a Sb_Si substitutional defect at the Σ5 (310)[001] symmetric tilt GB in CoSi2 (fluorite) (one solute per 0.89 nm² of boundary area) was studied in DFT (PBEsol) (remark: not checked against measurements), where its segregation energy from a substitutional site in bulk CoSi2 (negative if bound) (most stable site) equals -0.72 eV.